CsAlSe2 [C2/c], (001) surface, 11.1 Å film by r²SCAN → surface energy 0.46 J m⁻²
WHfSi [No. 62], niobium dopant on a hafnium site, 1 out of 8 by v2-sregTM → electronic density of states near the Fermi level (within about 0.4 eV) 0.433 states/eV per atom
In8Se, thin film exposing the (100) face, thickness ≈ 11 Å, Ga substituted for the outermost In by HISS (remark: doubtful: this k-mesh is coarse for a metal) → work function Φ 4.04 eV
Zn2WTi5 [No. 139], (100) surface, t_film = 9.0 Å by r2SCAN+SOC → electronic density of states near the Fermi level (within about 0.2 eV) 1.382 states/eV per atom
TlYSSe [No. 186], (11-20) surface, t_film = 10.1 Å by HSE → calculated bandgap 2.44 eV
Mn4WNb5 [No. 123], (110) surface, t_film = 8.7 Å by GGA-PBEsol → total magnetic moment per atom 0.22 μB per atom
In2SSeTe, neutral missing indium atom (5-fold site) in a sheet, 35-atom cell, μ_i = μ_i(pure element) by HSE (remark: doubtful: it includes the strain energy of another functional's geometry) → formation energy E_f 1.79 eV
Cr2BiAgO8 [No. 82], vanadium dopant on a chromium site (site 1 of 2), 1 out of 8 by HSE → total spin magnetic moment of the cell 1 Bohr magnetons
Bi2HgRb2Cs2 [No. 166], (11-20) surface, t_film = 15.9 Å by r2SCAN+D3(BJ)-ATM → surface energy 0.25 J m⁻²
MoSeTe [No. 58], two-dimensional (2D) nanosheet, 1 ML by r2SCAN+D3(BJ) → IP 5.18 eV
CdZn3Se2Te2 [Amm2], Bi substituting for Te (next to 2 Cd and 2 Zn), 1 in 8 by GGA-PBEsol (remark: doubtful: the moment doesn't fit the electron count, so bands are partly filled on this k-mesh) → calculated energy separation between the highest filled and lowest empty states 0.000 eV
CoCu2Sr2O2Se2 [No. 139], (100) surface, t_film = 5.8 Å by GGA-PBEsol → average nearest-neighbour interatomic distance 2.250 Å, film thickness (nucleus to nucleus) 4.530 Å, closest atom–atom distance 1.843 Å